Simulation summary

[PBE+U] potassium europium antimonide K2EuSb5 (space group No. 36): largest on-site spin moment = 6.750 μB